DFT (r2SCAN) predicts that scheelite-type neodymium arsenate (absolute temperature 300 K) has an a-axis κ_ph within one 100 nm crystallite of 6.1 W/m-K, a κ_L along b in a single 100 nm grain of 6.1 W/m-K and an intragranular κ_lat along the c axis (grain size 100 nm) of 4.5 W/m-K.
DFT (r2SCAN) gives monoclinic LaTaN₃ in Cm, #8 (absolute temperature 300 K) an a-axis κ_ph within one 100 nm crystallite of 3.6 W/m-K, a κ_L along b in a single 100 nm grain of 7.0 W/m-K and an intragranular κ_lat along the c axis (grain size 100 nm) of 3.4 W/m-K.
DFT (r2SCAN) predicts that trigonal ordered CuGa₀.₅Al₀.₅O₂ in P-3m1, #164 (absolute temperature 300 K) has an a-axis κ_ph within one 100 nm crystallite of 17 W/m-K, a κ_L along b in a single 100 nm grain of 17 W/m-K and an intragranular κ_lat along the c axis (grain size 100 nm) of 18 W/m-K.
r2SCAN+U predicts that orthorhombic NiMnO₂(OH) in Cmc2₁, #36 (absolute temperature 600 K) has an a-axis κ_ph within one 100 nm crystallite of 13 W/m-K, a κ_L along b in a single 100 nm grain of 3.4 W/m-K and an intragranular κ_lat along the c axis (grain size 100 nm) of 4.6 W/m-K.